Computed values

We ran GGA-PBE on ordered Sc0.2Ga0.4Al0.4N in R3m and found that its directionally averaged hole effective mass (harmonic mean) is 0.704 m_e.
We ran GGA-PBEsol on Mg2HgZn3Te6 in P3m1 and found that its directionally averaged hole effective mass (harmonic mean) is 0.202 m_e.
When Ga4TeSe2S in Cm (+2.4% biaxial strain in the (001) plane) is calculated with GGA-PBEsol, the directionally averaged hole effective mass (harmonic mean) is 0.307 m_e.
We ran GGA-PBE on ScBa2NbO6 in Amm2 (on the lattice of ScPb2NbO6) (remark: doubtful) and found that its directionally averaged hole effective mass (harmonic mean) is 1.661 m_e.
We ran GGA-PBE on B2HfO5 in P21/c (sheared by +2.25% between the [001] and [010] axes) (remark: doubtful) and found that its directionally averaged hole effective mass (harmonic mean) is 4.059 m_e.
We ran GGA-PBE on YScGaN3 in P3m1 (biaxial ε_∥ = -0.75%, (0001) plane) and found that its directionally averaged hole effective mass (harmonic mean) is 0.660 m_e, its ΔE vs. the undeformed cell is 1.847 meV atom⁻¹ and its average in-plane stress (σ_xx + σ_yy)/2 (tensile > 0) is -3.163 GPa.
When GaAlS3 in Cc (biaxial ε_∥ = -1.5%, (001) plane) is calculated with GGA-PBEsol (remark: doubtful), the directionally averaged hole effective mass (harmonic mean) is 0.836 m_e.
We ran GGA-PBEsol on BaZrO3 in I4/mcm (remark: doubtful) and found that its directionally averaged hole effective mass (harmonic mean) is 1.363 m_e.
We ran GGA-PBE on nitratine (sodium nitrate) (under uniaxial strain of +0.5% in the [11-20] direction) (remark: doubtful) and found that its directionally averaged hole effective mass (harmonic mean) is 7.045 m_e.
We ran GGA-PBEsol on La4Hf3O12 in R-3 and found that its directionally averaged hole effective mass (harmonic mean) is 1.103 m_e.
When unstrained ZnS (phase not stated) is measured, the hole mass is 0.58 m_e (300 K, zincblende and wurtzite not distinguished). We ran GGA-PBE on 15R-zinc sulphide in R3m (sheared by +4.5% between the [11-20] and [1-100] axes) and found that its directionally averaged hole effective mass (harmonic mean) is 0.445 m_e, its ΔE vs. the undeformed cell is 3.779 meV atom⁻¹ and its shearing stress is 1.281 GPa.
We ran GGA-PBE on GaLuO3 in Imm2 (remark: doubtful) and found that its directionally averaged hole effective mass (harmonic mean) is 1.507 m_e.